Simulation summary

With HSE06 with spin–orbit coupling, we obtain for Rb3Au7 (Cmmm) a ni at 300 K of 8e+20 cm⁻³, a ni at 600 K of 8.2e+20 cm⁻³ and a ni at 900 K of 8.7e+20 cm⁻³.
Calculations on HoIrSi3 (I4mm) with r²SCAN with spin–orbit coupling (remark: The undoped crystal's own electrons and holes change the coefficient by 10 μV/K or more up to 10²¹ per cm³ at 300 K, up to 10²¹ at 600 K and up to 10²¹ at 900 K, and the second set's often at heavier doping and lower temperature too. Those values hang on the overlap, and on giving electrons and holes the same relaxation time. In the DFT code and without spin-orbit coupling, HSE06 gives these bands no gap) yield a ni at 300 K of 3.4e+21 cm⁻³, a ni at 600 K of 3.5e+21 cm⁻³ and a ni at 900 K of 3.5e+21 cm⁻³.